1. diamond cubic Si (space group Fd-3m), B on Si's site next to a vacancy of Si, charge -1, C3v symmetry: RPBE at r2SCAN's lattice (remark: the ground state's spin is unsure) mean distance from B to 3 Si neighbours (for the defect's B, 64-site cell) 2.035 Å
2. 4H-SiC (space group P63mc), B-for-C substitution next to a Cl-for-C substitution, 4H, q = 0, C1 defect symmetry: r2SCAN mean distance from B to 3 Si neighbours (for the defect's B) 1.889 Å, net spin moment 0 μB